Calculated properties

Crystal & Symmetry & Theory & Result \\
\hline
Pt₄ZrMg₃ & Im-3m, No. 229 & PBEsol & N(E) within ~0.2 eV of EF 0.549 states/eV per atom; elastic modulus C11 138.2 GPa; elastic modulus C12 149.1 GPa; elastic modulus C44 74.08 GPa \\
Al₃AgY₃Ge₂ & P-62m, No. 189 & PBEsol & N(E) within ~0.2 eV of EF 0.450 states/eV per atom; Voigt–Reuss–Hill shear modulus 51.41 GPa; Hill Young's modulus EH 129.2 GPa; elastic modulus C11 135.7 GPa; elastic modulus C12 64.07 GPa; elastic modulus C13 58.29 GPa \\